Simulation summary

GaRuO4 (I41md) / r2SCAN / largest altermagnetic splitting: 0.68 eV / mean altermagnetic splitting: 0.146 eV
LiMn2InO4 (Cmmm) / r2SCAN+U / largest altermagnetic splitting: 0.21 eV / mean altermagnetic splitting: 0.044 eV / lead of the best altermagnetic order over the best other: 2.8 meV per magnetic atom
MnI2 (Pnnm) / r2SCAN+U / largest altermagnetic splitting: 0.30 eV / mean altermagnetic splitting: 0.045 eV / lead of the best altermagnetic order over the best other: 9.1 meV per magnetic atom
Ni(OH)2 (Pmn2_1) / r2SCAN+U+rVV10 / largest altermagnetic splitting: 0.46 eV / mean altermagnetic splitting: 0.065 eV / lead of the best altermagnetic order over the best other: 4.5 meV per magnetic atom
MgMnS2 (Pnnm) / r2SCAN / largest altermagnetic splitting: 0.44 eV / mean altermagnetic splitting: 0.105 eV / lead of the best altermagnetic order over the best other: 32.2 meV per magnetic atom
ZnMn2O4 (I4_1/amd) / r2SCAN+U / largest altermagnetic splitting: 0.29 eV / mean altermagnetic splitting: 0.073 eV
Cu2ZnMn2Se4 (Fmm2) / r2SCAN / largest altermagnetic splitting: 0.28 eV / mean altermagnetic splitting: 0.046 eV / lead of the best altermagnetic order over the best other: 5.9 meV per magnetic atom
CuMn2InTe4 (I-42m) / r2SCAN / largest altermagnetic splitting: 0.20 eV / lead of the best altermagnetic order over the best other: 5.0 meV per magnetic atom
MnWCl7 (P4_2/mmc) / r2SCAN+rVV10 / largest altermagnetic splitting: 0.27 eV / mean altermagnetic splitting: 0.061 eV / lead of the best altermagnetic order over the best other: 3.4 meV per magnetic atom
CsCrBr2Cl (C222_1) / r2SCAN+rVV10 / largest altermagnetic splitting: 0.03 eV / mean altermagnetic splitting: 0.005 eV / lead of the best altermagnetic order over the best other: 2.7 meV per magnetic atom
LiCuMnF6 (P4_2nm) / r2SCAN / largest altermagnetic splitting: 0.05 eV / mean altermagnetic splitting: 0.014 eV / lead of the best altermagnetic order over the best other: 5.9 meV per magnetic atom
CsCrBr3 (C2/c) / r2SCAN+rVV10 / largest altermagnetic splitting: 0.15 eV / mean altermagnetic splitting: 0.051 eV / lead of the best altermagnetic order over the best other: 0.0 meV per magnetic atom
TcClF3 (P-4c2) / r2SCAN / largest altermagnetic splitting: 0.24 eV / mean altermagnetic splitting: 0.038 eV / lead of the best altermagnetic order over the best other: 0.7 meV per magnetic atom
Co3CrI8 (C2/c) / r2SCAN+U+rVV10 / largest altermagnetic splitting: 0.25 eV / mean altermagnetic splitting: 0.110 eV / lead of the best altermagnetic order over the best other: 0.8 meV per magnetic atom
CoICl (Cc) / r2SCAN+U / largest altermagnetic splitting: 0.28 eV / mean altermagnetic splitting: 0.070 eV / lead of the best altermagnetic order over the best other: 6.0 meV per magnetic atom
LiCuMnS2 (I212121) / r2SCAN / largest altermagnetic splitting: 0.29 eV / mean altermagnetic splitting: 0.049 eV / lead of the best altermagnetic order over the best other: 27.1 meV per magnetic atom